| Formula | Symmetry | Case | Theory | Remark | Local magnetic moment of the Cr defect atom along the cell's [μB] |
|---|---|---|---|---|---|
| Rh | Fm-3m | Cr on Rh's site | DFT (PBEsol) | it's magnetic in only some functionals | 0.00 |
| MoSi₂ (molybdenum silicide) | I4/mmm | substitutional Cr impurity at the Si site (Cr_Si) | RPBE | - | 2.62 |